DFT results

Si(100)(2×1) with H–Si–Si–H dimers after taking up 5.1 × 10¹⁴ HCl/cm², recoil ejection of SiCl3 from the surface, SiCl3 with 1 Si-Si bond to the surface given a translational kick straight out along the normal, its Si starting 1.07 Å under the highest atom, in a 1.18 nm² cell at 0 K | r2SCAN meta-GGA (remark: this method missed its lab check on differences between elements' cohesive energies) | frozen-atom removal energy (to take neutral SiCl3 far away with every atom frozen): 2.93 eV
wurtzite Al0.75Sc0.25N with oxygen substituted on 6.25% of anion sites and a compensating cation-vacancy concentration of 2.08% of cation sites, (0001) film, -1% biaxial strain, one Al35Sc12N45O3 SQS | r²SCAN+rVV10 (remark: not checked against measurements) | static permittivity perpendicular to c (at fixed strain): 8.74 | static permittivity along c (at fixed strain): 11.14
bare cubic TaN(100), distorted, butylphosphonic acid adsorbed, 1.54 nm² cell | transition-state theory on optB88-vdW//r²SCAN+rVV10 (remark: not checked against measurements; a structure isn't fully relaxed; its electronic state is in doubt; the adsorbed molecule has all but reacted; the ideal slab's distortion is peculiar to this cell) | Arrhenius activation energy of molecular desorption (250 °C): 2.45 eV | log10 of the rate constant of molecular desorption in s⁻¹ (150 °C): -8.6 | log10 of the rate constant of molecular desorption in s⁻¹ (250 °C): -3.0 | log10 of the rate constant of molecular desorption in s⁻¹ (350 °C): 0.8 | log10 of the rate constant of molecular desorption in s⁻¹ (450 °C): 3.5
SiH2(a) → SiH(a) + H(a) on CoSi(100)-Co/Si | harmonic transition-state theory on optB88-vdW//rev-vdW-DF2 (remark: the same calculation in rev-vdW-DF2 missed its lab check on barriers) | log10 of the forward rate constant in s⁻¹ (200 °C): 11.4 | log10 of the forward rate constant in s⁻¹ (300 °C): 11.8 | log10 of the forward rate constant in s⁻¹ (400 °C): 12.0 | log10 of the backward rate constant in s⁻¹ (300 °C, per site at unit coverages): 13.1